Simulation summary

Task: estimate the r2SCAN+rVV10 result for the NbF5 adsorption complex on clean Cu(111) (molecular adsorbate, areal density 1.14 nm⁻²).
Answer: shortest adsorbate–surface Nb–Cu distance 3.06 Å and largest change in d(Nb–F) from the free to the adsorbed molecule 0.052 Å